ZnGaInO4 (P2/m), Cr_Ga center, with its cations ordered, net spin 2 μB at charge +1 and 3 μB at charge 0 | r2SCAN (remark: such values missed their lab check) | relaxation energy (charge +1, from the geometry of charge 0) 1.12 eV | Huang Rhys factor (charge +1, from the geometry of charge 0) 31 | effective phonon energy (charge +1, along the +1/0 configuration coordinate) 32 meV | effective phonon energy (charge 0, along the +1/0 configuration coordinate) 30 meV
BuNH2 adsorbed on amorphous SiO2 with 4.1 F per nm², coverage 0.69 per nm², intact | r²SCAN+rVV10 (remark: distant slab atoms move, so it may depend on the cell's size; one small patch, and a learned potential made the glass; the surface is metastable, as it has a lower form) | net Bader charge on the adsorbate 0.09 e | vacuum level shift on adsorption -0.55 eV
amorphous oxide with a metal composition of In:Ga:Zn = 1:3:6, Ga atom (bonded to 4 O; 3.97 Å from the defect) at an O vacancy holding one H (charge -1; as H on metal; the missing O was bonded to 1 Ga and 2 Zn; nearest metals Ga at 1.5 Å, Zn at 1.7 Å, Zn at 1.8 Å, Zn at 2.7 Å and Ga at 3.3 Å) | LAK on r²SCAN geometries (remark: such values missed their lab check; a learned potential made the glass; metals trap two of the electrons, and in HSE06 such forms are almost never as stable as charge +1) | quadrupole coupling C_Q of ⁷¹Ga -16.9 MHz
zinc blende BN, Ru_i center | HSE06 | distance from the Ru atom to its nearest neighbour, B (charge +2) 1.90 Å | distance from the Ru atom to its nearest neighbour, B (charge +1) 1.92 Å | distance from the Ru atom to its nearest neighbour, B (charge 0) 1.93 Å | distance from the Ru atom to its nearest neighbour, N (charge -1) 1.79 Å | distance from the Ru atom to its nearest neighbour, N (charge -2) 1.78 Å
AsMe3 adsorbed on bare Cu(111), coverage 1.14 per nm², intact | vdW-DF2 | shortest bond from adsorbate As to surface Cu 2.51 Å
the gas-phase reaction GeMe3(NC4H8) → GeMe3 + NC4H8, NC4H8: pyrrolidino | a collision-limit estimate on ωB97M(2)//PBE0-D3(BJ) (remark: not checked against measurements) | log10 of an upper bound on the high-pressure rate constant in s⁻¹ (200 °C) -16.0 | log10 of an upper bound on the high-pressure rate constant in s⁻¹ (300 °C) -9.7 | log10 of an upper bound on the high-pressure rate constant in s⁻¹ (400 °C) -5.4
cobalt (0001) substrate carrying an adsorbed layer of atomic silicon, 0.85 nm² cell | r²SCAN+rVV10//rev-vdW-DF2 (remark: not checked against measurements; at best metastable in rev-vdW-DF2; its magnetic state may differ from rev-vdW-DF2's) | mean formation energy per adsorbate (16.5 per nm², against SiH4(g) and H2(g)) -0.50 eV
AlNi (Pm-3m), (110) APB, with a shift of 1/2[1-11], after sliding sideways from the ideal structure, under 2% tensile biaxial strain in the plane | PBEsol on r²SCAN geometries (remark: the same calculation in r2SCAN missed its lab check) | fault energy 505 mJ/m²
amorphous oxide with a metal composition of In:Ga:Zn = 1:1:4, O atom (bonded to 1 In and 3 Zn; 2.86 Å from the defect) at an O vacancy holding one H (charge +1; as H on metal; the missing O was bonded to 4 Zn; nearest metals Zn at 2.1 Å, Zn at 2.3 Å, Zn at 2.4 Å, Zn at 2.6 Å and Zn at 3.3 Å) | r2SCAN (remark: not checked against measurements; a learned potential made the glass; includes a lasting rearrangement of the glass; without the cell's charged background, about 0.2 eV higher per unit of positive charge; with the core hole its sign may differ) | initial-state O 1s binding-energy shift (relative to its element's mean in the defect-free film) 0.48 eV | initial-state O 1s binding-energy shift (relative to the same atom without the defect) 0.02 eV
RuO4 over hydroxylated h-La2O3(0001) (hexagonal, 10.0 OH per nm²), coverage 0.83 per nm², intact | r²SCAN+rVV10 (remark: one of several forms of this termination; the surface is metastable, as it has a lower form) | deformation energy of the surface 1.75 eV | deformation energy of the adsorbate 0.32 eV | interaction energy of the deformed adsorbate and surface -3.39 eV | nonlocal dispersion term of the adsorption energy -0.38 eV | zero-point energy change on adsorption -0.01 eV | highest harmonic wavenumber of the adsorbate 945 cm-1
gas-phase ion-pair formation e⁻ + SbH2(NEtMe) → SbH(NEtMe)⁺ + H⁻ + e⁻ | PBE0-D3(BJ)//ωB97X-D3(BJ) (remark: not checked against measurements) | thermochemical threshold energy at 0 K 8.60 eV
Si(001)-(2×1) surface terminated with hydrogen except at the reaction site, band of the umbrella of SiH3 bonded to Ge (one mode per cell) at the reacting site after the step SiH3Cl(g) → SiH3* + Cl* (at neighbouring atoms of two dimers in one row (bare Ge and bare Ge)), 2.4 nm² cell | rev-vdW-DF2 (remark: the product may have lower forms) | harmonic wavenumber 822 cm-1
amorphous oxide with a metal composition of In:Ga:Zn = 4:1:1, O atom (neighbours In at 2.06 Å (which has 5 O), In at 2.09 Å (5 O), In at 2.11 Å (5 O)), defect-free, quenched sample 1, 1 eV broadening, energy scale calibrated to ZnO's measured peak | r²SCAN with half a core hole (remark: such values missed their lab check; a learned potential made the glass) | onset of the O K-edge absorption (where the cross-section reaches 0.25 Mb) 530.90 eV | centroid of the O K-edge absorption (over 528 to 548 eV) 538.42 eV | peak energy of the O K-edge absorption (1st of 3 peaks) 533.3 eV | peak energy of the O K-edge absorption (2nd of 3 peaks) 539.1 eV | peak energy of the O K-edge absorption (3rd of 3 peaks) 543.4 eV
gaseous Si(OCH3)2(CH2CH2CH3)(OSiF(OSiH3)2) | ωB97X-D3(BJ) | dipole moment 3.79 D
reaction MoH2(EtCp)2* → MoH2(cyclo[C(CH2CH2)CHCHCHCH])(EtCp)* + H* on Mo(110) | harmonic transition-state theory on r²SCAN+rVV10//rev-vdW-DF2 (remark: the same calculation in rev-vdW-DF2 missed its lab check on barriers; it probably has a faster way to split) | log10 of the forward rate constant in s⁻¹ (200 °C) 6.2 | log10 of the forward rate constant in s⁻¹ (300 °C) 7.2 | log10 of the forward rate constant in s⁻¹ (400 °C) 8.0 | log10 of the backward rate constant in s⁻¹ (300 °C, per site at unit coverages) 2.1 | log10 of the reaction probability per collision from the gas (300 °C) 0.0
rutile TiO2, (111) film strained 50% of the way to the lattice of SnO2, space group Cc, the ideal rutile cell's axes a ≤ b, single domain at 0 K and fixed strain | LDA (remark: the same calculation in r2SCAN+rVV10 missed its lab check; the cell is polar, so this may be a frozen ferroelectric's response; r2SCAN+rVV10 missed a lab check of how strain shifts anatase's soft mode; undoped rutile TiO2 comes out much too soft) | polarization induced by 1 MV/cm (normal to the film, in the softer sense) 22.12 μC/cm² | energy density stored at 1 MV/cm (normal to the film, in the softer sense) 8.65 J/cm³